## bare Ta(110) versus methylated amorphous SiO2 (SiOCH model) with 2.8 Si-CH3 per nm² and 1.4 OH per nm², initial uptake of bis(ethylcyclopentadienyl)ruthenium with no inhibitor, precursor partial pressure 10 Pa
transition-state theory on rev-vdW-DF2//r2SCAN+rVV10 (no better than guessing on published processes) results
remark: this method missed its lab check on sticking probabilities; first steps on ideal surfaces, not a film's selectivity; one patch of a glass that a learned potential made; the slab may have a lower form; this approach missed its lab check on selectivity; uptake on SiOCH may be too high; uptake on Ta(110) may be too high
base-10 logarithm of the uptake rate on Ta(110) relative to SiOCH at 250 °C: 17.8
base-10 logarithm of the uptake rate on Ta(110) relative to SiOCH at 350 °C: 15.0